[r2SCAN+rVV10] α-cristobalite SiO2(101) slab terminated by 4.9 single Si–OH groups per nm² of surface, etch step (*O)3SnF + HF(g) → (*O)2SnF2···*OH (HF adding across the Sn-O back bond; Sn in place of the reacting Si atom), cell area 1.63 nm² (remark: charges from the smooth valence density): summed Bader partial charge of the atoms supplied by the gas (transition state) = -0.03 e, total Bader charge of the gas-derived atoms in the adsorbed product state = 0.00 e
[PBE0-D3(BJ)//ωB97X-D3(BJ)] gas-phase ion-pair formation e⁻ + TiCl(OEt) → TiCl⁻ + OEt⁺ (rearranged) + e⁻ (remark: not checked against measurements): thermodynamic threshold (T = 0 K) = 10.04 eV
[ωB97M-V//ωB97X-D3(BJ)] vapor-phase elimination of atomic F from GaFCl to give GaCl (remark: not checked against measurements): bond cleavage energy at 0 K = 3.01 eV
[r2SCAN-D4//PBE0-D3(BJ)] gas-phase reaction AlEt2Cl → AlHEtCl + C2H4 (remark: not checked against measurements): ΔH(298 K) of reaction = 131.4 kJ/mol
[r²SCAN] rutile (TiO2), complex formed by interstitial hydrogen and interstitial hydrogen, charge state +2 (remark: such values missed their lab check): ΔEB(O 1s) w.r.t. perfect bulk (initial-state approx., 1 atom, 0.9 Å from defect center) = 0.71 eV, ΔEB(O 1s) w.r.t. perfect bulk (initial-state approx., 1 atom, 2.1 Å from defect center) = 0.82 eV, ΔEB(O 1s) w.r.t. perfect bulk (initial-state approx., 1 atom, 2.2 Å from defect center) = 0.05 eV, ΔEB(O 1s) w.r.t. perfect bulk (initial-state approx., 1 atom, 2.3 Å from defect center) = -0.03 eV, ΔEB(O 1s) w.r.t. perfect bulk (initial-state approx., 1 atom, 2.6 Å from defect center) = -0.06 eV, ΔEB(O 1s) w.r.t. perfect bulk (initial-state approx., 1 atom, 2.8 Å from defect center) = 0.15 eV
[TASK on r2SCAN geometries] c-Ge (Fd-3m) at a substitutional P doping level of 8.1×10²⁰ cm⁻³ (atomic fraction 1.85%), periodic dopants in charge state q = 0, undoped lattice parameters from r2SCAN, w/o SOC, CB edge taken as Ec(L) (remark: the same calculation in HSE06 missed its lab check; the band is ill-defined at some k-points; the sampled k-points may miss some valleys): electron optical mass = 0.178 m₀, ωp (unscreened) = 2.51 eV
[optB88-vdW//rev-vdW-DF2] the reaction Mo(CH3C(CH2)(CH3)N)((CH3)3CN)* → Mo((CH3)3CN)* + CH3C(CH2)(CH3)N* on Si-terminated tetragonal MoSi2(112) (remark: this method puts whole depositions too far uphill; the surface itself rearranges): reaction energy E_rxn, non-interacting separate adsorbates = -0.01 eV
[rev-vdW-DF2] HBr adsorbed on the Si-terminated Mo3Si(110) surface (remark: this method missed its lab check; some starts fell apart, so it may be short-lived): chemisorption or physisorption energy (negative if bound) = -0.37 eV
[PBEsol] P21/c Hf0.5Zr0.5O2, -2% biaxial strain relative to the polar phase's (011) plane, lowest-energy orientation for this phase, one Hf16Zr16O64 SQS cell (remark: not checked against measurements): mean static dielectric constant at fixed strain = 21.5, static permittivity normal to the film (at fixed strain, with its long axis at about 45° to the film's normal, its twofold axis in the film's plane and the normal within its acute angle) = 19.2, average high-frequency dielectric constant ε∞ = 5.11, smallest principal component of the clamped static dielectric tensor = 16.7, intermediate principal static dielectric constant (strain-clamped) = 21.8, largest principal static relative permittivity ε^S = 25.9
[r2SCAN-D4//ωB97X-D3(BJ)] gas-phase dissociation Ge(OMe)2 → Ge(OMe) + OCH3 (remark: not checked against measurements): bond cleavage energy at 0 K = 3.78 eV
[transition-state theory on r2SCAN+rVV10] hydroxylated monoclinic ZrO2(-111) with 4.5 bridging OH nm⁻², reaction [C5H7O2]* + Ru(tmm)(CO)3 → [C5H7O2]Ru(tmm)(CO)2* + CO (Ru(tmm)(CO)3 = tricarbonyl(trimethylenemethane)ruthenium) at a full inhibitor layer of acetylacetone (enol) (bound by Hacac + OH* → C5H7O2* + H2O; 3.0 per nm²), less one molecule per cell,, A = 1.33 nm², P = 10 Pa (remark: not checked against measurements; from a constrained structure, not a true saddle; the reference layer relaxed to a lower form; with estimated vibrations): log10(A / s⁻¹) for the reaction from the adsorbed state at 250 °C = 13.2, log10 of the rate constant from the adsorbed state in s⁻¹ at 250 °C = -9.6
[r2SCAN + spin-orbit coupling] SrGaGe [P63/mmc, No. 194], r2SCAN-optimized geometry: average Fermi velocity = 4.99 ×10⁵ m/s
[LAK ΔSCF on r2SCAN geometries] In-Zn-O in the amorphous phase (In:Zn at. ratio 1:1), metal atom (of those within 4 Å) whose 1s level changes most at interstitial H (charge +1) (remark: not checked against measurements; a learned potential made the glass; some sites aren't minima in HSE06; some sites include a lasting rearrangement of the glass): Zn 2p XPS BE shift variability between sites where the probed atom is Zn (1 SD, n = 7) = 0.30 eV
[r2SCAN ΔSCF on r2SCAN+rVV10 geometries] bare Ru(0001), C atom (bonded to 3 H and Pt) of intact adsorbed Pt(MeCp)Me3, coverage 0.99 per nm² (remark: its lab check passed, but had no case like this; partly dissociated, with a bond stretched by over 18%; at best metastable, as a reacted form is lower; a charge-transfer final state, so the main line may lie higher): C 1s core-level binding energy relative to EF (calibrated against one experimental peak) = 283.77 eV
[PBE0-D3(BJ)] gaseous Sc(iPr-fmd)3, iPr-fmd: N,N'-diisopropylformamidinato: magnitude of the dipole moment = 0.00 D, HOMO energy, E_HOMO = -5.68 eV, computed ΔE_HOMO-LUMO = 5.49 eV, ZPE correction to the electronic energy = 1704.1 kJ/mol, entropy at 298 K and standard pressure = 880 J/(mol K), harmonic frequency of the strongest IR band = 1641 cm^-1
[r2SCAN on r2SCAN+rVV10 geometries] bare, unpassivated (0001) surface of the α polymorph of Al2O3, surface Al atom (bonded to 3 O, and to C and Al of the adsorbate; 0.4 Å above the adsorbate-free surface's top heavy atom) beside intact adsorbed AlEt3, at a coverage of 0.73/nm² (remark: at best metastable, as a reacted form is lower): initial-state Bader charge of Al (no core hole) = 2.45 e, final-state Bader charge of Al, including the core-hole charge = 2.85 e